First-principles data

According to PBEsol+DMFT, the (100) surface of FeNbGe2 in P4/nmm (7.2 Å film) has a largest long-lived d-shell local moment in the paramagnetic state of 1.655 μB, a max. d-shell μ_inst of 2.241 μB and an effective mass enhancement of 3.041.